Computed values

compound; case; method; remark; result
a-Al2O3 between two TiN(001) contacts (5.2 extra O/nm²); "Al atom (bonded to 4 O at 1.70 to 1.79 Å; bonded to the added O; 2.8 Å into the amorphous Al2O3 from the electrode's outer plane) at interstitial O (1.7 Å into the amorphous Al2O3 from the electrode's outer plane) in a stack"; LAK ΔSCF on r2SCAN geometries; "atoms' shifts narrowly missed their lab check; one small model of the interface; the stack has a lower, rebuilt form; includes a wider rearrangement of the stack; atoms move off their sites; the shift's zero is unsure by a few tenths of an eV; the frozen core made Al's shifts 12% off in test molecules"; core-level Al 2p binding-energy shift (relative to the mean line 3 to 5.5 Å from the metal in the amorphous Al2O3 without the defect) -1.06 eV
a-Al2O3-coated a-InGa3Zn2O8; "Al atom (bonded to 4 O at 1.74 to 1.81 Å; 2.2 Å from the defect's centre; 0.2 Å into the amorphous InGa3Zn2O8 from the interface) at an O vacancy (charge +2; 0.2 Å into the amorphous InGa3Zn2O8 from the interface) in a stack"; HSE06 ΔSCF; "atoms' shifts narrowly missed their lab check; one small model of the interface; includes a wider rearrangement of the stack; the frozen core made Al's shifts 12% off in test molecules; includes this model's interface dipole"; core-level Al 2p binding-energy shift (relative to the mean line inside the amorphous Al2O3 without the defect) 0.31 eV